| formula | space group | theory | result |
|---|---|---|---|
| ZrCo5 | P6/mmm | r2SCAN | volume 12.9 Å³/atom |
| Hf2Fe2RhPdAl2 | No. 115 | PBEsol | energy of formation -0.64 eV/atom |